Calculated properties

GGA-PBEsol predicts that randomly placed Pd atoms on W sites in cubic W in Im-3m (defect-to-lattice-site ratio 3.0:100) has an electronic density of states at the Fermi energy, N(EF) of 0.51 states/(eV atom). r²SCAN predicts that nickel interstitial in amorphous HfAl2O5 (q = 0 e, averaged over the simulation cells) (remark: a learned potential made the glass) has a Bader charge of Ni at the highest-energy point of the migration path of 0.07 e, a net spin moment at the transition state of migration of 0.0 μB, a nearest-neighbor distance of Ni at the transition state of migration of 1.90 angstrom and a host strain energy at the saddle point of the hop of 0.81 eV. HSE gives a Rh_Al center in corundum (Al2O3) (charge +2, spin 1, about C1 symmetry, nucleus: O with 4 Al at 1.85 to 2.02 Å, 3.48 Å from the atom with the most spin, mean of 2 alike) a smallest-magnitude principal value of the ¹⁷O hyperfine tensor of 0.11 MHz, an intermediate-magnitude principal value of the ¹⁷O hyperfine tensor of 0.15 MHz, an oxygen-17 hyperfine interaction tensor eigenvalue farthest from zero of -5.84 MHz and an A_iso^core(¹⁷O) of 1.46 MHz. GGA-PBEsol predicts that the band of the bend of OH bonded to Hf and two Zr (the lower in wavenumber of 2 such; one mode per cell) at the reacting site after the step O-HfCl3* + H2O → O-HfCl2(OH)* + HCl (earlier: HfCl4 binds at O-H and loses Cl as HCl) on hydroxylated monoclinic ZrO2(-111) (bridging OH density 4.5 nm⁻²) (1.3 nm² surface cell) (remark: not checked against measurements; the product may have lower forms; rough, from few k-points) has a total in-plane IR intensity per cell (both components added) of 45 km/mol. HISS gives V_In near the interface of coherently strained In0.5Ga0.5As on InP(001) (distance into InP from interface 1: 0.8 Å, first coordination shell of 2 As and 2 P) (remark: one site in one model; one charge is only metastable; the defect moves or rebonds away from this site; not converged with the cell's size; the same calculation in HSE06 missed its lab check) a Fermi level position above the In0.5Ga0.5As VBM where the stable charge state changes between +2 and +1 of -0.15 eV and a Fermi level position above the In0.5Ga0.5As VBM where the stable charge state changes between +1 and 0 of 0.98 eV. r2SCAN on r2SCAN+rVV10 geometries gives a surface Ta atom (bonded to 5 N and H, and to C of the adsorbate; 0.7 Å below the adsorbate-free surface's top heavy atom; one of 2 alike) beside intact adsorbed InMe3 on adsorbate-free cubic-phase TaN(100) with structural distortion (at a coverage of 0.65/nm²) (remark: the thin slab distorts; the surface is metastable, as it has a lower form; at best metastable, as a reacted form is lower) a ground-state QTAIM charge of Ta of 1.84 e and a Bader charge on Ta in the core-hole state, including the charge of the hole of 1.34 e. rev-vdW-DF2 gives the sublimation 1/2 Al2(C4H11OSi)2(CH2SiMe3)4(s) → AlC12H33OSi3(g) (C4H11OSi has SMILES C[Si](C)(C)C[O-], CH2SiMe3 has SMILES C[Si](C)(C)[CH2-]) (molecular solid, space group: P-1, formula units per primitive cell: 2, packing: hypothetical, from the Ga analog) (remark: this method missed its lab check on differences between like compounds; this functional's sublimation energies depend on the pseudopotentials) a vibrationless sublimation energy Δ_subE at 0 K of 203.7 kJ/mol and a Δ_subH at 298 K of 198.2 kJ/mol. HSE gives self-trapped holes (a peroxide at charge +2) in amorphous In-Zn oxide (In:Zn = 5:1) (on atoms within a few Å of an O site at the top of the valence band, originally bonded to In at 2.16 Å, In at 2.16 Å, In at 2.25 Å, In at 2.49 Å, Fermi level at the conduction band minimum, against the perfect film) (remark: a learned potential made the glass; not checked against measurements, and a related check on crystals missed; a single hole may be bound too weakly; one site in one model) a formation energy of the defect in the +1 charge state of 1.35 eV. G0W0@ωB97X-D3(BJ)//ωB97X-D3(BJ) gives gaseous SiH3Me (name: methylsilane) (remark: not checked against measurements) an ionisation energy of occupied level 5, counted from the highest, degenerate levels grouped of 22.9 eV. GGA-PBEsol predicts that the band of the umbrella of CH3 bonded to N (2 modes per cell) at the reacting site before the step SiMe3* → SiMe2* + Me* (earlier: SiMe3(NMe2) dissociates at its bond to NMe2) on bare Ru(0001) surface (1.0 nm² surface cell) (remark: such values missed their lab check in r2SCAN+rVV10) has a harmonic band position averaged over modes with intensities as weights of 1388 cm^-1. HSE gives the (Ti_Hf + Al_Hf) complex in orthorhombic HfO2 in Pca21 (charge 0, spin 1/2, about C1 symmetry, nucleus: O with 1 Al at 1.88 Å, 1 Hf at 2.23 Å and 1 Ti at 2.70 Å, with the most spin) (remark: a lower, rearranged state exists; the electron may be partly the host's own) a Np↑ − Np↓ in the atom's PAW sphere of 0.608 electrons. HSE06 on r2SCAN geometries gives 4H-SiC (space group P6₃mc) in which Ti replaces 2.78% of the C atoms (1.3×10²¹ cm⁻³) (neutral dopant in a periodic supercell, quasi-cubic site with 4 Si neighbors, undoped r2SCAN lattice parameters, Cs site symmetry, without SOC) (remark: not checked against measurements) a calculated mean energy of the third-lowest impurity band in the gap (above the valence band edge) of 1.97 eV, a calculated bottom of the third-lowest impurity band in the gap (above the valence band edge) of 1.78 eV, a calculated top of the third-lowest impurity band in the gap (above the valence band edge) of 2.05 eV, a filling of the third-lowest impurity band in the gap of 100 %, a share on Ti of the third-lowest impurity band in the gap of 48 % and a share on Ti's neighbors of the third-lowest impurity band in the gap of 23 %. r²SCAN predicts that an O atom (bonded to 3 In and 1 Zn; 2.88 Å from the defect) at an O vacancy holding one H (charge -1; as H on metal; the missing O was bonded to 3 In; nearest metals In at 2.0 Å, In at 2.1 Å, In at 2.3 Å, In at 3.1 Å and In at 3.3 Å) in amorphous oxide with a metal composition of In:Ga:Zn = 4:1:1 (remark: such values missed their lab check; a learned potential made the glass; metals trap two of the electrons, and in HSE06 such forms are almost never as stable as charge +1; includes a lasting rearrangement of the glass) has a ¹⁷O quadrupolar coupling constant C_Q of -2.21 MHz and an electric field gradient asymmetry parameter of 0.72. r2SCAN on HSE06 geometries gives the (Mg_Si + Mg_Si) complex in 4H-SiC in P63mc (4H polytype, charge 0, spin 2, on the hexagonal site of Si and the quasi-cubic site of Si, about C1 symmetry, nucleus: C with 3 Si at 1.84 to 1.86 Å and 1 Mg at 2.15 Å, 3.47 Å from the atom with the most spin, mean of 3 alike) (remark: a state with opposed spins is lower; the ground state is unsure) a N↑ − N↓ in the atom's Voronoi cell of 0.457 electrons. optB88-vdW//rev-vdW-DF2 gives the reaction Ti(N(CH3)2)2Cl2* → Ti(CH3NCH2)(N(CH3)2)Cl2* + H* on Al-terminated Al3Ti(110) precovered with 8.6 Cl per nm² (supercell area of 1.4 nm²) (remark: the same calculation in rev-vdW-DF2 missed its lab check on clean surfaces' barriers; the surface itself rearranges; may include a further rebuilding of the surface; the layer is metastable; it binds differently on the clean surface) a ΔΔE_TS (covered − clean, each vs. gas phase) of 0.97 eV. r²SCAN predicts that the chlorine-on-oxygen substitutional defect in InGaZnO4 (amorphous, 270 K/ps cooling) (O site, first shell in the undefected cell: 2 Zn at 1.87, 1.98 Å + 2 In at 2.08, 2.22 Å) (remark: a learned potential made the glass; not checked against measurements; one site in one model; includes a lasting rearrangement of the glass) has an O-vacancy filling reaction energy vs. ½Cl2 (q_empty = 0, q_filled = +1, EF at CBM, favorable below zero) of -3.45 eV and an O-vacancy filling reaction energy vs. ½Cl2 (q_empty = +2, q_filled = +1, EF at CBM, favorable below zero) of -3.62 eV.